Calculated properties

| compound | case | functional | remark | ¹⁷O quadrupole coupling constant (C_Q) [MHz] | asymmetry ηQ of the quadrupole coupling tensor |
|---|---|---|---|---|---|
| amorphous InGaZnO4 (a-InGaZnO4) | O atom (bonded to 2 In and 1 Ga; 3.09 Å from the defect) at an O vacancy holding one H (charge +1; as H on metal; the missing O was bonded to 2 In and 1 Ga; nearest metals Ga at 1.8 Å, In at 2.2 Å, In at 3.0 Å, Ga at 3.7 Å and Ga at 3.7 Å) | DFT-r2SCAN | such values missed their lab check; a learned potential made the glass | 4.24 | 0.08 |